Crystal  Space group  Method  Remark  Result
triclinic AlGaZnSe2TeS  P1  optB88-vdW  doubtful: it includes the strain energy of another functional's geometry  ΔEf -0.74 eV per atom
orthorhombic Ni6PdCo2Fe3  Pmm2  DFT-LDA  doubtful: it includes the strain energy of another functional's geometry  ΔEf -0.02 eV per atom
rhombohedral lutetium sesquitelluride (Lu2Te3)  R-3m  rev-vdW-DF2  -  electron band mass 0.34 m_e
trigonal SnAu2Ga2  P3m1  r²SCAN  -  ΔEf -0.02 eV per atom